Simulation summary

## D022 Al3Hf(112) with one adsorbed N atom per cell, 116 Å² surface cell
r2SCAN results
mean Al-N bond length between added atoms and substrate: 1.87 Å
mean Hf-N bond length between added atoms and substrate: 1.99 Å

## CsCl-type IrAl(110) with 7.9 N atoms per nm², deposited at random and annealed, mean of 2 samples, 101 Å² surface cell
r2SCAN results
mean Al-N bond length between added atoms and substrate: 1.86 Å
mean Ir-N bond length between added atoms and substrate: 2.11 Å

## fcc Al(111) with a thin TaN capping layer generated by melt-quench, layer atom density 43 per nm², sample mean (N = 2), simulation cell area 111 Å²
r2SCAN results
remark: a learned potential made the layer
mean Al-N bond length between added atoms and substrate: 1.93 Å
mean Al-Ta bond length between added atoms and substrate: 2.92 Å